First-principles data

Within DFT-r2SCAN, the Y-Au-Zn-Al compound Y2AuZn3Al4 (P-4m2) is found to have a volume of 19 Å3/atom.

Within r2SCAN+U, Cs3Na2NpCl9 (cesium sodium neptunium chloride) (P-3m1) is found to have a volume of 32 Å3/atom.

Within r2SCAN+rVV10, C9H7AgN2 (P21) is found to have a volume of 10 Å3/atom.

Within DFT-r2SCAN, the Fe-Rh-Al compound FeRh3Al2 (P4/mmm) is found to have a volume of 13 Å3/atom.

Within DFT-r2SCAN, Ca3Ga2Ge3 (calcium gallium germanide) (Cmcm) is found to have a volume of 23 Å3/atom.

K3NpBr6 (potassium neptunium bromide) (P21/c) was studied in r2SCAN+U, where its volume equals 37 Å3/atom.

La4Ge2Te (I-42d) was studied in DFT-r2SCAN, where its volume equals 31 Å3/atom.

Within DFT-r2SCAN, the Ba-Pt-Au compound Ba8Pt2Au3 (C2/m) is found to have a volume of 44 Å3/atom.